First-principles data

* ordered Sn₀.₃₁₂₅Ge₀.₃₁₂₅Si₀.₃₇₅ (P1, No. 1), V_Ge[0] center (site 2 of 5), 32-atom cell, from the pure elements: hybrid DFT (HSE06) (remark: doubtful: it includes the strain energy of another functional's geometry) formation energy 1.28 eV
* wurtzite-stannite Cu₂ZnSiSe₄, Bi_Se center (site 3 of 3), 1 in 16: DSH calculated gap between filled and empty levels 1.018 eV, net spin moment of the cell 1 μB, largest spin moment on one atom 0.231 μB
* strontium chromium nitride (Sr₂CrN₃) (P1̄, No. 2), (001) slab, 18.1 Å film: r²SCAN+rVV10 calculated smallest direct gap 1.129 eV
* NaLaNiWO6 (P21/m), neutral O vacancy (site 2 of 4), 40-atom cell: DFT-PBEsol net spin moment of the cell 6 μB, largest spin moment on one atom 1.467 μB
* MgCdTi2N4 (Pc): DD-RSH-CAM calculated band gap 3.74 eV
* ordered Hg₀.₅Zn₀.₅S (R3m, No. 160), (112̄0) slab, 7.9 Å film: DFT (r2SCAN) electron affinity 4.38 eV
* Li5NBr2 (Immm), Se substituting for Br, 1 in 8: DFT-PBEsol net spin moment of the cell 1 μB, largest spin moment on one atom 0.208 μB
* rubidium cadmium chloride (Rb₃Cd₂Cl₇) (I4/mmm, No. 139), (001) slab, 13.1 Å film: hybrid DFT (HSE06) mean distance to the nearest neighbour 2.823 Å, distance between the film's outermost nuclei 10.40 Å, shortest distance between two atoms 2.542 Å
* CrIr₂Zn intermetallic (P4/mmm, No. 123), (110) slab, 5.8 Å film: DFT (r2SCAN) (remark: doubtful: it includes the strain energy of another functional's geometry) surface energy 2.60 J/m2
* scandium indium sulfide (Sc₂In₂S) (R3̄m, No. 166), (112̄0) slab, 5.2 Å film: PET-MAD-S 1.6 (machine-learned potential) surface energy 0.92 J/m2
* Be₆Nb₈V intermetallic (P4/mbm, No. 127), middle pair: hybrid DFT (HSE06) (remark: doubtful: it includes the strain energy of another functional's geometry) interaction energy of the pair (negative for attraction) -0.017 eV
* Ni₃Zn₄ intermetallic (P6₃/m, No. 176), Au_Zn center (next to 9 Ni and 3 Zn), 1 in 16: WC (remark: doubtful: it includes the strain energy of another functional's geometry) substitution energy 0.61 eV